Computed values

At the HSE06 + SOC level, electrons in SrZn(SeO4)2 (space group R-3) shows a Seebeck coefficient at 300 K (doping 1e+18 per cm³) of -392 μV/K, a Seebeck coefficient at 300 K (doping 1e+19 per cm³) of -202 μV/K and a Seebeck coefficient at 300 K (doping 1e+20 per cm³) of -63 μV/K. According to HSE06 + SOC, electrons in alpha-BeI2 (space group Ibam) has a Seebeck coefficient at 300 K (doping 1e+18 per cm³) of -533 μV/K, a Seebeck coefficient at 300 K (doping 1e+19 per cm³) of -336 μV/K, a Seebeck coefficient at 300 K (doping 1e+20 per cm³) of -148 μV/K and a Seebeck coefficient at 300 K (doping 1e+21 per cm³) of -38 μV/K. According to HSE06 + SOC, electrons in YbIn2Se4 (space group Cccm) has a Seebeck coefficient at 300 K (doping 1e+18 per cm³) of -522 μV/K, a Seebeck coefficient at 300 K (doping 1e+19 per cm³) of -327 μV/K, a Seebeck coefficient at 300 K (doping 1e+20 per cm³) of -153 μV/K and a Seebeck coefficient at 300 K (doping 1e+21 per cm³) of -37 μV/K. At the HSE06 + SOC level, holes in Bi2SiO5 (space group Cmc21) shows a Seebeck coefficient at 300 K (doping 1e+18 per cm³) of 590 μV/K, a Seebeck coefficient at 300 K (doping 1e+19 per cm³) of 393 μV/K, a Seebeck coefficient at 300 K (doping 1e+20 per cm³) of 204 μV/K and a Seebeck coefficient at 300 K (doping 1e+21 per cm³) of 74 μV/K.